Simulation summary

1. clean Si(001)-2×1 with one Sb atom at the nearest top-layer site of the same type, not bonded to the site, reaction Si2H6(g) → Si2H5* + H* (dissociative adsorption) at the two atoms of one dimer (bare Si and bare Si), 2.36 nm² cell: HSE06-D3(BJ)//r²SCAN+rVV10 (remark: r2SCAN+rVV10 missed its lab check on barriers) energy barrier measured from the adsorbed state 0.18 eV, ETS relative to separated reactants -0.60 eV, energy barrier of the reverse step 2.18 eV, overall barrier height, largest energy difference between any state and a later, higher one 0.18 eV
2. amorphous SiO2 terminated with free OH groups at 1.4 per nm², etch step (*O)3SiF + HF(g) + HF(g) → (*O)2SiF2 + *OH + HF(g) (HF breaking the Si-O back bond, with a second HF as the proton's relay), at the Si that starts bonded to F at 1.58, O at 1.62, O at 1.64 and O at 1.66 Å, whose 1.66 Å bond breaks, 1.45 nm² cell: RPBE//r²SCAN+rVV10 (remark: r2SCAN+rVV10 missed its lab check on barriers; a lower adsorbed state, with the proton already passed, may exist; one patch of a glass that a learned potential made; one site of one small amorphous model; the surface is metastable, as it has a lower form) activation energy Ea with respect to the adsorbed reactant state 1.13 eV
3. β-Si3N4(0001) bearing 6.0 NH2 groups and 6.0 NH groups per nm², reaction N-SiH2Cl* + H → N-SiHCl* + H2 (hydrogen abstraction by a radical; following N-H* + SiH2Cl2 → N-SiH2Cl* + HCl; the grafted Si is bonded to one NH of the surface), 1.50 nm² cell: ωB97M-V//r²SCAN+rVV10 (remark: not checked against measurements) energy barrier measured from the adsorbed state 0.10 eV, ETS relative to separated reactants 0.16 eV, backward barrier from the adsorbed products 0.67 eV, overall energy barrier including desorption (largest rise from any state to a later one) 0.16 eV
4. silicon (100)-(2×1) surface, dimer dangling bonds each saturated by one H, reaction Si-H* + Zr(NMe2)4 → Si-Zr(NMe2)3* + HNMe2 (ligand exchange on a hydrogen-ended surface), 1.18 nm² cell: rev-vdW-DF2//r²SCAN+rVV10 (remark: not checked against measurements) energy barrier measured from the adsorbed state 0.46 eV, ETS relative to separated reactants -0.17 eV, backward barrier from the adsorbed products 0.49 eV, overall energy barrier including desorption (largest rise from any state to a later one) 0.46 eV
5. otherwise clean Si(001)-2×1, with its top three layers of Ge, reaction H* + H* → H2(g) (recombinative desorption) at the two atoms of one dimer (Ge-H and Ge-H), 2.36 nm² cell: RPBE//r²SCAN+rVV10 (remark: r2SCAN+rVV10 missed its lab check on barriers; a higher saddle may lie on the way; other bonds change too; the surface rearranged as it relaxed) activation energy Ea 1.73 eV, backward barrier from the adsorbed products 1.05 eV
6. 5-coordinate surface site on α-AlF3(01-12), ligand transfer F* + SiCl2(CH3)2 → Cl* + SiFCl(CH3)2, which hands Cl to a top Al atom (originally bonded to 5 F), 1.92 nm² cell: rev-vdW-DF2//r²SCAN+rVV10 (remark: r2SCAN+rVV10 missed its lab check on barriers) energy barrier from the adsorbed state 0.36 eV, transition state energy with respect to the separated reactants -0.49 eV, backward barrier from the adsorbed product state 0.39 eV
7. amorphous Si2N2O surface model with NH2, OH and NH groups at respective areal densities of 1.7, 3.4 and 3.4 nm⁻², reaction O-H* + HfCp(NMe2)3 → O-Hf(C5H5)(NMe2)2* + HNMe2 (HfCp(NMe2)3 = (cyclopentadienyl)tris(dimethylamido)hafnium), 1.18 nm² cell: HSE06-D3(BJ)//r²SCAN+rVV10 (remark: r2SCAN+rVV10 missed its lab check on barriers; its edge-sharing tetrahedra may be unusually reactive; one patch of a glass that a learned potential made; the slab has a lower form) reaction barrier from the adsorbed state 0.11 eV, ETS relative to the separated reactants -0.95 eV
8. amorphous Al2O3 with 7.2 OH per nm², reaction C4H10O3P* + H* → C4H10 + HO3P* at a full inhibitor layer of butylphosphonic acid (bound by BuPO3H2 + OH* → PC4H10O3* + H2O; 5.4 per nm²), 1.11 nm² cell: HSE06-D3(BJ)//r²SCAN+rVV10 (remark: r2SCAN+rVV10 missed its lab check on layers' densities and losses; a higher saddle may lie on the way; one patch of a glass that a learned potential made; other bonds change too; the slab has a lower form) reaction barrier 3.46 eV
9. hydrogen-covered (0001) face of 4H-SiC with bilayer-high surface steps, reaction SiHCl(g) + H* → SiH2Cl* (insertion in a surface bond) at a surface C atom at a step's edge, 2.62 nm² cell: rev-vdW-DF2//r²SCAN+rVV10 (remark: not checked against measurements) energy barrier measured from the adsorbed state 1.48 eV, ETS relative to separated reactants 0.86 eV, energy barrier of the reverse step 2.56 eV
10. amorphous-phase Ta2O5, reaction Ta-O + NH3 → Ta-NH2 + H-O of one molecule with one Ta-O bond, at the bond with the lowest transition state found: rev-vdW-DF2 on r²SCAN+rVV10 geometries (remark: barely checked against measurements; a learned potential made the glass; probably about 0.2 eV too low, to judge by coupled cluster on molecules; the search is unsure in glasses with a metal; the attacked bond doesn't fully break; a higher saddle may lie on the way) activation barrier ΔE‡ referenced to the molecule's most stable precursor state at the bond 0.68 eV
11. bare (110) face of tungsten, reaction [C4H3N]H* + MoCl5 → [C4H3N]MoCl4* + HCl at a full inhibitor layer of pyrrole (bound by pyrrole → C4H4N* + ½ H2; 4.7 per nm²), 1.48 nm² cell: optB88-vdW//r²SCAN+rVV10 (remark: not checked against measurements; from a constrained structure, not a true saddle; the adsorbed precursor is ionized, so this holds only at about one per cell) reaction barrier from the adsorbed state 1.37 eV
12. bare (0001) face of ruthenium, reaction Ru(EtCp)2 → C14H17Ru* + H* (by C-H scission; Ru(EtCp)2 = bis(ethylcyclopentadienyl)ruthenium), 1.01 nm² cell: RPBE//r²SCAN+rVV10 (remark: r2SCAN+rVV10 missed its lab check on barriers; a higher saddle may lie on the way; crowded by its periodic images; the adsorbed molecule has a nearly broken bond) reaction barrier from the adsorbed state 0.57 eV
13. hydroxylated anatase TiO2 (001) surface, 4.7 terminal OH nm⁻², etch step *Ti + *OH + HCl(g) + H2O(g) → *Ti-Cl + H2O(g) + H2O(g) (HCl turning OH into H2O, with H2O as the proton's relay), 1.28 nm² cell: HSE06-D3(BJ)//r²SCAN+rVV10 (remark: not checked against measurements; a barrierless path may exist; a higher saddle may lie on the way; the saddle covers only a later part of the step) activation energy from the initial state 0.18 eV, transition state energy with respect to the separated reactants -1.03 eV, overall barrier including desorption (largest rise from any state to a later one) 1.28 eV
14. fluorinated monoclinic HfO2(001), with 7.6 bridging F per nm², etch step *HfF2 + HF(g) → *HfF2-F + H (on 1 O) (HF splitting its H-F bond), 1.06 nm² cell: r²SCAN+rVV10 (remark: not checked against measurements; no saddle was found; the surface is metastable, as it has a lower form) activation energy from the initial state 0.00 eV
15. clean Si(001)-2×1, reaction SiH4(g) → SiH3* + H* (dissociative adsorption; SiH3 goes to the As atom and H to the Si atom) at the two atoms of one dimer (bare Si and bare As), 2.36 nm² cell: RPBE//r²SCAN+rVV10 (remark: r2SCAN+rVV10 missed its lab check on barriers) energy barrier measured from the adsorbed state 0.43 eV, ETS relative to separated reactants 0.70 eV, energy barrier of the reverse step 1.42 eV, overall barrier height, largest energy difference between any state and a later, higher one 0.70 eV
16. hydroxylated monoclinic ZrO2 (-111) surface with a bridging OH density of 4.5 nm⁻², reaction Ru(chd)(CO)3 → RuC9H8O3* (in which its C bonds to the surface's O; Ru(chd)(CO)3 = tricarbonyl(1,3-cyclohexadiene)ruthenium), 1.33 nm² cell: ωB97M-V//r²SCAN+rVV10 (remark: r2SCAN+rVV10 missed its lab check on barriers) reaction barrier from the adsorbed state 1.03 eV, ETS relative to the separated reactants 0.11 eV